Computed values

- Mg3MnO4 (Pmmm): PBEsol+SOC largest spin moment on one atom 4.317 μB, largest orbital moment on one atom, in size 0.001 μB
- BaCaCo2O8 (C2): r2SCAN largest spin moment on one atom 0.770 μB